- trigonal Bi$_{2}$SrO$_{6}$ in P$\bar{3}$1m, 7.5 GPa: DFT-r2SCAN harmonic average of the effective mass of holes over crystal directions 3.312 m₀
- monoclinic SnGeSTe in Pm, uniaxially strained by +3% along [010]: TPSS electron effective mass 0.24 m₀
- PbHgTe2 in Amm2: SCAN (remark: doubtful) mean Fermi speed 4.889 10⁵ m/s
- rhombohedral Cu$_{2}$NiBa in R3m: DFT-HSE06 calculated bandgap energy 0.00 eV
- tetragonal CdSn$_{2}$S$_{3}$ in I4/mmm, I4/mmm-ordered: DFT-r2SCAN calculated bandgap energy 0.00 eV
- tetragonal PbGeSi$_{4}$N$_{8}$ in I$\bar{4}$: rSCAN harmonic average of the effective mass of holes over crystal directions 1.494 m₀
- tetragonal ZnNiZrSi$_{2}$ in I$\bar{4}$m2: DFT-r2SCAN compression modulus 155 GPa
- ZrTaNbReS8 in Cm: rev-vdW-DF2 enthalpy of formation -1.14 eV per atom